DFT results

GGA-PBEsol predicts that Sr2BiTaO6 in Amm2 has an average volume per atom of 16.4 Å^3/atom.

PET-OMat-S (machine-learned potential) predicts that IrRhCo<sub>2</sub> in Cm, No. 8 (-2% [010] uniaxial strain) has an average volume per atom of 12.4 Å^3/atom.

GGA-PBE predicts that Cu2Co3Ni3 in P4mm has an average volume per atom of 11.2 Å^3/atom.

optB88-vdW predicts that Nb<sub>4</sub>AlTe<sub>8</sub> in F-43m, No. 216 (-3% (111) biaxial strain) has an average volume per atom of 27.1 Å^3/atom.